Calculated properties

| Compound | Symmetry | Case | Theory | Calculated min. direct gap [eV] |
|---|---|---|---|---|
| In2PAs (110) | Pmn21, #31 | 8.2 Å thick film | optB86b-vdW | 0.858 |